DFT results

Cu(CO$_{2}$)(BF$_{4}$) (space group C2)
functional: the Bethe-Salpeter equation for an X-ray absorption spectrum (on r2SCAN's bands)
BSE-calculated cross-section σ at the first peak of the oxygen K-edge NEXAFS spectrum: 5.90 Mb

Bi$_{2}$Hg$_{3}$O$_{6}$ (space group R$\bar{3}$c), element: O
functional: the Bethe-Salpeter equation for an X-ray absorption spectrum (on r2SCAN's bands)
BSE-calculated cross-section σ at the first peak of the oxygen K-edge NEXAFS spectrum: 1.99 Mb

oxygen difluoride (OF$_{2}$) (space group Aea2)
functional: the Bethe-Salpeter equation for an X-ray absorption spectrum (on r2SCAN's bands)
BSE-calculated cross-section σ at the first peak of the oxygen K-edge NEXAFS spectrum: 10.42 Mb

Cs(OF$_{2}$)(PF$_{6}$) (space group P2$_{1}$/c), element: O
functional: the Bethe-Salpeter equation for an X-ray absorption spectrum (on r2SCAN's bands)
BSE-calculated cross-section σ at the first peak of the oxygen K-edge NEXAFS spectrum: 10.66 Mb

Rb$_{4}$Hf$_{2}$(O$_{2}$)F$_{10}$ (space group C2/m)
functional: the Bethe-Salpeter equation for an X-ray absorption spectrum (on r2SCAN's bands)
BSE-calculated cross-section σ at the first peak of the oxygen K-edge NEXAFS spectrum: 6.01 Mb

(NOF$_{2}$)(BF$_{4}$) (space group P1)
functional: the Bethe-Salpeter equation for an X-ray absorption spectrum (on r2SCAN's bands)
BSE-calculated cross-section σ at the first peak of the oxygen K-edge NEXAFS spectrum: 5.09 Mb

WO3 (space group P4/nmm), element: O, site: O1
functional: the Bethe-Salpeter equation for an X-ray absorption spectrum (on r2SCAN's bands)
remark: at one of O's 2 sites
BSE-calculated cross-section σ at the first peak of the oxygen K-edge NEXAFS spectrum: 2.76 Mb